Q: What does hybrid DFT (HSE06) give for ordered In0.2Al0.8Sb0.2As0.8 (#160) (+0.5% equibiaxial strain in (11-20))?
A: The calculated minimum direct energy gap is 1.263 eV, the E(ε) − E(0) is 0.552 meV atom⁻¹ and the mean in-plane stress σ∥ (positive = tensile) is 0.698 GPa.

Q: What does SCAN+rVV10 give for Sr3PBr3 (Pm-3m)?
A: The effective mass of electrons is 0.41 m_0.

Q: What does MACE-MPA-0 (machine-learned potential) give for ordered CdS0.25Se0.75 (#160)?
A: The ΔHf is -0.63 eV atom⁻¹.

Task: estimate the DFT (PBEsol) result for NaCl-type indium monotelluride (strained +4.5% in shear between [001] and [110]).
Answer: min. optical phonon freq. at Γ (imag. as negative) 87.94 cm-1